DFT results

Σ11(113) Ir GB co-doped with Cl at the small-volume substitutional site and H at interstitial position 1 by PET-MAD (a learned potential) => E_seg per defect -1.08 eV, grain-boundary energy γGB -2.36 J m-2, excess free volume 1.72 Å
a Σ27(115) grain boundary in Cu with O in hole 1, in a 2-fold cell by PET-MAD (a learned potential) => E_seg per defect -0.9 eV, grain-boundary energy γGB 0.343 J m-2, excess free volume 0.365 Å
a (11-24) grain boundary in Ru with C in hole 3 by PET-MAD (a learned potential) => E_seg per defect -0.199 eV, excess free volume 0.518 Å
a Σ17(410) grain boundary in Cu with C for its tight atom by DFT-r2SCAN => E_seg per defect -0.335 eV, grain-boundary energy γGB 0.776 J m-2, excess free volume 0.468 Å, area-specific resistance (ASR) 0.5097 fΩ m²
Σ5(310) grain boundary in Cu with C at interstitial site 2, substitutional C at the expanded site and substitutional S at the compressed site by PET-MAD (a learned potential) => E_seg per defect -0.923 eV, excess free volume 1.97 Å
W Σ11(332) with O_i at GB site 3 by PET-MAD (a learned potential) => E_seg per defect -3.55 eV, grain-boundary energy γGB -0.0638 J m-2, excess free volume 0.454 Å
Σ3(111) twin boundary in Mo with C occupying interstitial position 3 by DFT-r2SCAN => E_seg per defect -1.01 eV, grain-boundary energy γGB 1.12 J m-2, excess free volume 0.667 Å, area-specific resistance (ASR) 0.9912 fΩ m²
a Σ5(310) grain boundary in Mo with its tight atom taken out, in a 2-fold cell by PET-MAD (a learned potential) => E_seg per defect -0.959 eV, grain-boundary energy γGB 2.50 J m-2, excess free volume 0.342 Å
Mo Σ3(112) with substitutional O at one expanded GB site in a cell of 2 times the boundary area by PET-MAD (a learned potential) => E_seg per defect -0.364 eV, excess free volume 0.575 Å
(314̄0) grain boundary in Ru with vacancies at both the loose site and the tight site by PET-MAD (a learned potential) => E_seg per defect -0.796 eV, grain-boundary energy γGB 2.67 J m-2, excess free volume 0.583 Å
Ru(112̄2) GB with S_i at site 2 and S_Ru at the small-volume site by PET-MAD (a learned potential) => E_seg per defect -0.464 eV, excess free volume 1.33 Å
Σ3(111) twin boundary in Ir with C occupying interstitial position 1 by r2SCAN (relaxing) => E_seg per defect -0.335 eV, grain-boundary energy γGB -0.65 J m-2, excess free volume 0.909 Å